First-principles data

According to r2SCAN+rVV10, a parallel bilayer of GaSe with its upper layer shifted 5/12 of the cell's long diagonal from AbbA AbbA stacking (under a vertical pressure of 1 GPa, sites lettered from the bottom, anions in capitals, AbbA BccB is at 1/3) (remark: not checked against measurements) has a ΔE (ΔH) relative to AbbA BccB stacking of 12.50 meV per unit cell, an interlayer spacing d (between the facing atomic planes) of 3.189 Å and an electrostatic potential of the top vacuum region relative to the bottom one of -16.8 mV.